According to HSE06 ΔSCF on r2SCAN+rVV10 geometries, an F atom (bonded to C, and to Hf of the surface) of intact adsorbed CF2 on monoclinic HfO2(-111) hydroxylated to 2.3 bridged and 2.3 terminal OH groups/nm² (at a coverage of 0.76/nm²) (remark: its lab check passed, but had no case like this; at best metastable, as a reacted form is lower; a bond of the surface opens) has a F 1s BE (vs. E_vac of the adsorbate-free surface, one-point calibration to experiment) of 690.86 eV.

According to r2SCAN ΔSCF on r2SCAN+rVV10 geometries, an F atom (in F2N; bonded to N; one of 2 alike) of reacted NF3 (split into F2N (on Ge) and F (on Ge)) on OH/H-terminated Ge(100)-(2×1) (one of each per dimer, all OH on the same side of the dimer row) (at a coverage of 0.78/nm²) (remark: other products may be lower; less sure, as electrons probably drifted into a level that the hole pulls down) has a F 1s BE (vs. E_vac of the adsorbate-free surface, one-point calibration to experiment) of 690.76 eV.

At the r2SCAN ΔSCF on r2SCAN+rVV10 geometries level, an F atom (bonded to Ge of the surface) of reacted NF3 (split into FN (on Ge and Si), F (on Si) and F (on Ge)) on adsorbate-free (100) surface of Si0.5Ge0.5 with p(2×2)-ordered tilted dimers (at a coverage of 0.82/nm²) (remark: one random arrangement of the alloy; other products may be lower) shows a F 1s BE (vs. E_vac of the adsorbate-free surface, one-point calibration to experiment) of 689.23 eV.

According to r2SCAN ΔSCF on r2SCAN+rVV10 geometries, an F atom (in F5Mo; bonded to Mo, and to Zn of the surface; F-Mo 2.09 Å, F-surface Zn 1.94 Å) of reacted MoF6 (split into F5MoO (with O from the slab, on Zn) and F (on Zn)) on adsorbate-free wurtzite-type ZnO(10-10) (at a coverage of 0.75/nm²) (remark: its lab check passed, but had no case like this; other products may be lower) has a F 1s BE (vs. E_vac of the adsorbate-free surface, one-point calibration to experiment) of 689.73 eV.

At the r2SCAN ΔSCF on r2SCAN+rVV10 geometries level, an F atom (in F3S, which has no bond to the surface; bonded to S; F-S 1.58 Å; one of 2 alike) of reacted SF6 (split into F3S (with no bond to the surface) and 3 × F (on Al)) on uncovered (111) face of aluminum (at a coverage of 0.91/nm²) (remark: its lab check passed, but had no case like this; other products may be lower; a charge-transfer final state, so the main line may lie higher) shows a F 1s core-level binding energy relative to EF (calibrated against one experimental peak) of 686.48 eV.

At the PBEsol ΔSCF on r2SCAN+rVV10 geometries level, an F atom (bonded to 3 La of the surface; F-surface La 2.38 to 2.55 Å) of reacted NF3 (split into NO (with O from the slab, on La and O) and 3 × F (on La)) on bare hexagonal La2O3(0001) (coverage 0.83 per nm²) (remark: its lab check passed, but had no case like this; other products may be lower; a little less sure, as it converged slowly) shows a F 1s BE (vs. E_vac of the adsorbate-free surface, one-point calibration to experiment) of 689.13 eV.

According to r2SCAN ΔSCF on r2SCAN+rVV10 geometries, an F atom (in F3S; bonded to S, and to Zr of the surface; F-S 1.81 Å, F-surface Zr 2.29 Å) of reacted SF4 (split into F3S (on O and Zr) and F (on Zr)) on bare m-ZrO2(-111) surface (at a coverage of 0.75/nm²) (remark: its lab check passed, but had no case like this; other products may be lower) has a F 1s BE (vs. E_vac of the adsorbate-free surface, one-point calibration to experiment) of 690.89 eV.